Computed values

At the r²SCAN level, Ti₂Rh (I4/mcm) shows an enthalpy of formation of -0.50 eV per atom.
At the GGA-PBE level, Nd₂RuOs₃B₄ (C2) shows an enthalpy of formation of -0.44 eV per atom.
According to r²SCAN, ZrAuCd (P6̄2m) has an enthalpy of formation of -0.42 eV per atom.
At the r²SCAN level, Rb₂TaSbO₆ (P6̄m2) shows an enthalpy of formation of -2.23 eV per atom.
At the r²SCAN level, CdGa4Sb4Te (Imm2) shows an enthalpy of formation of -0.27 eV per atom.
At the r²SCAN+rVV10 level, K₃Zn₈Sb₆As₂ (I4/mmm) shows an enthalpy of formation of -0.26 eV per atom.
Experiment gives LiI (cubic, Fm-3m) a formation enthalpy of -271 kJ/mol. According to GGA-PBE, LiI (lithium iodide) (Fddd) has an enthalpy of formation of -1.21 eV per atom.
At the r²SCAN level, Na₂HgO₂ (I4/mmm) shows an enthalpy of formation of -1.21 eV per atom.
According to r²SCAN, CsOs(PO₄)₂ (P3̄) has an enthalpy of formation of -2.02 eV per atom.
At the r²SCAN+rVV10 level, K₃AsTe₄ (Pnma) shows an enthalpy of formation of -0.74 eV per atom.
According to r²SCAN, C15b Laves phase CaMgNi₄ has an enthalpy of formation of -0.14 eV per atom.
At the r²SCAN level, C15 CaPt2 (Fd-3m) shows an enthalpy of formation of -1.02 eV per atom.